{"compound": "thallium actinium selenide (TlAcSe2)", "space_group": "R-3m, no. 166", "method": "r²SCANh", "mean atomic volume [Å3/atom]": 35}